Computed values

r2SCAN meta-GGA gives NaBiRhO4 (Imma, No. 74) a density of states at the Fermi energy including spin-orbit interaction of 0.27 per eV per atom. r2SCAN meta-GGA predicts that Ti6IrP2 (P-62m) has a density of states at the Fermi energy including spin-orbit interaction of 0.76 per eV per atom and an E_coh with spin-orbit coupling of 5.51 eV per atom. r2SCAN meta-GGA gives Mg4GaSn3 (Pmm2, No. 25) a density of states at the Fermi energy including spin-orbit interaction of 0.35 per eV per atom. r2SCAN meta-GGA gives La6Au2N (P21/c, No. 14) a density of states at the Fermi energy including spin-orbit interaction of 0.87 per eV per atom. r2SCAN meta-GGA gives Ni6IrZn (P4/mmm) a density of states at the Fermi energy including spin-orbit interaction of 0.80 per eV per atom and an E_coh with spin-orbit coupling of 4.47 eV per atom. r2SCAN meta-GGA predicts that Sc2HfPd5 (Pbam, No. 55) has a density of states at the Fermi energy including spin-orbit interaction of 0.54 per eV per atom. r2SCAN meta-GGA gives Sr2Ir2Si2B (C2/m, No. 12) a density of states at the Fermi energy including spin-orbit interaction of 0.30 per eV per atom. r2SCAN+rVV10 predicts that LaMgBi2 (P4/mmm) has a density of states at the Fermi energy including spin-orbit interaction of 0.53 per eV per atom. r2SCAN meta-GGA gives Mg6PtIn (R-3m) a density of states at the Fermi energy including spin-orbit interaction of 0.28 per eV per atom. r2SCAN meta-GGA gives CaLaPtAu (F-43m) a density of states at the Fermi energy including spin-orbit interaction of 0.52 per eV per atom. r2SCAN meta-GGA predicts that PbCeN (P4/nmm, No. 129) has a density of states at the Fermi energy including spin-orbit interaction of 0.46 per eV per atom. r2SCAN meta-GGA gives CaCuSb2 (P4/nmm, No. 129) a density of states at the Fermi energy including spin-orbit interaction of 0.41 per eV per atom. r2SCAN meta-GGA gives W5Mo7 (P2/m) a density of states at the Fermi energy including spin-orbit interaction of 0.50 per eV per atom. r2SCAN meta-GGA predicts that SrAu2 (Imma, No. 74) has a density of states at the Fermi energy including spin-orbit interaction of 0.29 per eV per atom. r2SCAN+rVV10 predicts that Sm2TmIn3Te6 (C2/m) has a density of states at the Fermi energy including spin-orbit interaction of 0.02 per eV per atom. r2SCAN meta-GGA gives Ti3Au2Ga (P4/mmm, No. 123) a density of states at the Fermi energy including spin-orbit interaction of 0.56 per eV per atom.